Calculated properties

gas-phase dissociative ionization e⁻ + Ir(acac)(CO) → Ir(acac)⁺ + CO + 2 e⁻, acac: acetylacetonato; r2SCAN-D4//ωB97X-D3(BJ) (remark: not checked against measurements); thermochemical threshold at 0 K 10.29 eV
surface reaction Mo(N(CH3)2)2(ads) → Mo(N(CH3)2)(ads) + N(CH3)2(ads) on Mo(111); RPBE//rev-vdW-DF2; barrier height from the adsorbed reactant to the transition state 0.41 eV
the gas-phase dissociation Al(vinyl)Cl⁻ → Al(vinyl)⁻ + Cl; ωB97M-V//ωB97X-D3(BJ) (remark: not checked against measurements); 0 K dissociation energy 5.22 eV
clean monoclinic HfO2(-111) slab, F atom (bonded to W; one of 4 alike) of intact adsorbed WF6, coverage 0.76 per nm²; r2SCAN ΔSCF on r2SCAN+rVV10 geometries (remark: not checked against measurements; at best metastable, as a reacted form is lower); F 1s BE shift (reference: F attached to W in WF6 vapor) -3.02 eV; initial-state contribution to the fluorine 1s chemical shift from fluorine bonded to tungsten in WF6 vapour -1.73 eV; final-state term of ΔBE(F 1s) vs. gas-phase WF6 (reference F bonded to W) -1.29 eV
amorphous InGaZnO4 of low density (4.75 g/cm³), O atom (bonded to 1 In, 1 Ga and 1 Zn; 2.81 Å from the defect) at interstitial H (charge -1; as H on metal; nearest metals Zn at 1.6 Å, Zn at 1.7 Å, Ga at 3.7 Å, In at 3.8 Å and Zn at 3.9 Å); DFT (r2SCAN) (remark: such values missed their lab check; a learned potential made the glass; usually not the lowest form at this charge; includes a lasting rearrangement of the glass); C_Q (e²qQ/h) of ¹⁷O 4.77 MHz; asymmetry ηQ of the quadrupole coupling tensor 0.83
gaseous Hf(OMe)4(OH2), name: aquatetramethoxohafnium; B2GP-PLYP-D3(BJ)//ωB97X-D3(BJ) (remark: not checked against measurements); vertical ionization potential 9.31 eV; adiabatic ionization energy 8.45 eV
copper (space group Fm-3m, cubic), Cl_Cu-N_i pair, 108-site supercell, 2.69 Å apart, sharing no host neighbours, N beside 5 Cu; DFT (r2SCAN); relaxation volume difference ΔΩ_rel (pair minus sum of isolated defects) 1.3 Å3; maximum host-atom displacement 0.27 angstrom; Bader charge on Cl -0.60 e; d_min(Cl-Cu) 2.28 angstrom; offset Δr(Cl) from the lattice site 0.70 angstrom; Bader charge on N -1.13 e
BuNH2 adsorbed on Si0.5Ge0.5(100)-(2×1), with one H on each dimer atom, coverage 0.82 per nm², intact; r2SCAN+rVV10 (remark: one random arrangement of the alloy); shortest nonbonded distance from N of the adsorbed species to Ge of the substrate surface 3.49 angstrom